When Ba₃Ga₃Ge₂SbO₁₄ (P321) is calculated with DFT (r2SCAN), the volume is 14.6 Å^3/atom.
We ran PET-MAD-S 1.6 (machine-learned potential) on ZrWSn₂S₈ (C2/m) and found that its B0 is 38 GPa.
We ran DFT (LDA) on Nb2PtAl3 (Cmmm) and found that its calculated band gap Eg is 0.00 eV.
When Sn₅Se₆ (C2/m) is calculated with GAM (remark: doubtful: it relaxed to a cell whose proportions differ from the given one's by over 8%), the volume is 33.9 Å^3/atom.
We ran hybrid DFT (HSE06) on ordered PbSn₀.₅Si₀.₅As₂ (I4̄) and found that its effective mass of electrons is 0.35 m_0.
We ran SevenNet-l3i5 (machine-learned potential) on IrGaGe (F4̄3m) and found that its formation energy is -0.36 eV atom⁻¹.
We ran DFT (PBEsol) on yavapaiite-type BaSnP₂O₈ (remark: without LO-TO splitting) and found that its highest phonon wavenumber at q = 0 (without LO–TO splitting) is 1160 cm-1.
When Pt7Mg (Fm-3m) is calculated with EAM (force field), the wavenumber of the lowest-lying optical phonon at the Brillouin zone centre (negative if imaginary) is 60.29 cm-1.
We ran DFT (r2SCAN) on cubic perovskite CsMgCl3 (Pm-3m) and found that its static dielectric constant κ is 8.2.
When VAl₂ (Cmmm) is calculated with DFT (PBEsol), the wavenumber of the lowest-lying optical phonon at the Brillouin zone centre (negative if imaginary) is 194.2 cm-1, the e-ph coupling constant is 0.349 and the electron MFP at 300 K is 4.398 nm.
When CdAu₂Sn (Fm3̄m) is calculated with PET-OMat-S (machine-learned potential), the B0 is 69 GPa.
As measured, unstrained TiO2 (phase not stated) has a static permittivity of 100 (typical value). We ran DFT (PBEsol) on columbite TiO₂ (strained +3.6% in shear between [001] and [100]) and found that its static dielectric constant κ is 70.6.
We ran DFT (PBEsol) on Pb₂Zn₃Se₃Te₂ (R3m) (in the Cd₂Zn₃Se₃Te₂ lattice) (remark: without LO-TO splitting) and found that its highest phonon wavenumber at q = 0 (without LO–TO splitting) is 249 cm-1.
When tetragonal BaO₂ (-1.5% isotropic strain within the (110) plane) is calculated with HSEsol, the calculated band gap Eg is 3.59 eV.
We ran r2SCAN-L on TiMoN₂ (P6̄) (in the ZrMoN₂ lattice) and found that its DOS near EF (about ±0.4 eV) is 0.266 states/eV per atom.
We ran DFT (PBEsol) on TiIn (P4/mmm) and found that its B0 is 109 GPa.
When ordered MgSe₀.₅Te₀.₅ (P3m1) (strained +4.5% in shear between [0001] and [11̄00]) is calculated with mTASK, the calculated smallest direct gap is 4.588 eV.
We ran AM05 on Ti4NbMo3N4 (I4mm) (remark: doubtful: it includes the strain energy of another functional's geometry) and found that its formation energy is -1.10 eV atom⁻¹.
When BaBi₂O₄ (C2/m) (at 3 gigapascals) is calculated with HSE06+D3(BJ), the wavenumber of the lowest-lying optical phonon at the Brillouin zone centre (negative if imaginary) is 44.79 cm-1.
We ran B1WC on ordered Hg₀.₆Zn₀.₄S₀.₂Te₀.₈ (Cm) and found that its calculated smallest direct gap is 0.588 eV.
We ran MS-PBEl on Zr5NbN6 (P-6m2) and found that its formation energy is -1.54 eV atom⁻¹.
We ran DFT (LDA) on RbMgBi (P4/nmm) and found that its B0 is 23 GPa.
When NbTiGe (I4/mmm) is calculated with optB88-vdW, the calculated band gap Eg is 0.00 eV.
We ran DFT (PBEsol) on MnFe₂Pt₃ (P4/mmm) (remark: not the ground state) and found that its wavenumber of the lowest-lying optical phonon at the Brillouin zone centre (negative if imaginary) is 81.67 cm-1.
When HfTi₂Pt₄As₄ (I4̄2m) is calculated with PBE0-1/3+SOC, the volume is 19.1 Å^3/atom.
We ran DFT (r2SCAN) on TlCdRhCl₆ (P312) (+1% isotropic strain within the (101̄0) plane) (remark: without LO-TO splitting) and found that its highest phonon wavenumber at q = 0 (without LO–TO splitting) is 308 cm-1.
When GdGa₃O₆ (R3) (under uniaxial strain of +2.4% in the [0001] direction) is calculated with PBEsol+SOC, the largest local magnetic moment (spin contribution) is 6.736 μB and the maximum magnitude of the site-projected orbital moment is 0.018 μB.
When Mo₃S₅Te (P3m1) is calculated with vdW-DF3-opt1, the DOS near EF (about ±0.2 eV) is 0.381 states/eV per atom.
We ran DFT (r2SCAN) on L11 PdAg and found that its a is 2.825 Å, its c is 13.84 Å, its density ρ is 11.16 g cm⁻³, its average nearest-neighbor distance ⟨dNN⟩ is 2.825 Å and its min. NN distance for Pd is 2.825 Å.
We ran rev-vdW-DF2 on Nb₃W₅ (I4̄m2) and found that its calculated band gap Eg is 0.00 eV.
We ran r2SCAN+SOC on eta-AuSn₄ (Ccce) (uniaxial strain ∥ [001]: +1.6%, transverse dimensions constant) and found that its DOS near EF (about ±0.2 eV) is 0.421 states/eV per atom, its E_strained − E_unstrained is 1.965 meV atom⁻¹ and its σ (uniaxial, tension positive) is 1.522 GPa.
We ran TM on Ti₃Mn₃IrRh₂Sn₃ (Imm2) (remark: doubtful: the cell isn't fully relaxed) and found that its direction-averaged hole mass mh (harmonic mean) is 0.319 m_0 and its mixing energy relative to TiMnRhSn and TiMnIrSn in the F4̄3m structure is -0.566 meV atom⁻¹.